| Compound | Space group | Case | Method | Result |
|---|---|---|---|---|
| ZnMgSeS | P3m1 | Ge atom occupying a Se lattice site (GeSe) | the study of a defect (r2SCAN, against HSE06's band edges) | defect's formation energy in mid-gap, under the growth that favours it 2.61 eV |
| Sr2GdMoO6 | P21/c | - | r2SCAN+U | density 6.14 g/cm³; energy above competing phases 10 meV/atom |